Computed values

At the r2SCAN+rVV10 level, the reaction Hf(NMe2)4 → Hf(NMe2)3* + NMe2* (Hf(NMe2)4 = tetrakis(dimethylamido)hafnium) at a full inhibitor layer of methanesulfonic acid (bound by MeSO3H → CH3SO3* + ½ H2; 5.4 per nm²) on clean Cu(111) (lateral cell area: 1.48 nm²) (remark: the inhibitors move aside, over an unknown barrier; the reference layer relaxed to a lower form) shows a transition-state Hf–N distance (reacting atoms) of 3.01 Å, a transition-state Hf–Cu distance (reacting atoms) of 5.67 Å and a transition-state N–Cu distance (reacting atoms) of 4.49 Å.